DFT results

hcp zinc metal (space group P6_3/mmc) by r2SCAN → mean on site force constant (Zn) 70 N/m
CH2HgN5 (space group P21/c) by r2SCAN+rVV10 → mean on site force constant (Hg) 134 N/m, mean on site force constant (C) 878 N/m, mean on site force constant (N) 633 N/m, mean on site force constant (H) 261 N/m